First-principles data

OH-terminated amorphous SiO2 (4.1 OH nm⁻²), band of the antisymmetric Si-O stretch of O bonded to two Si (mixed with the rock of CH3 bonded to N; one mode per cell) at the reacting site after the step O-H* + SiMe3(NMe2) → O-SiMe2(NMe2)* + CH4, cell area 1.5 nm² by DFT (PBEsol) (remark: not checked against measurements; one small patch, and a learned potential made the glass; the product may have lower forms) → infrared intensity (per cell, field normal to the surface) 210 km/mol
clean (2 × 1) Si(001) surface, band of the Si-Si stretch of SiH2 bonded to Si (one mode per cell) at the reacting site after the step Si2H6(g) → Si2H5* + H* (at the two atoms of one dimer (bare Si and bare Si)), cell area 2.4 nm² by r²SCAN+rVV10 (remark: not checked against measurements; this method's intensities are noisy on Si and Ge, and weak ones by twofold or more; the product may have lower forms) → infrared intensity (per cell, field normal to the surface) 1.2 km/mol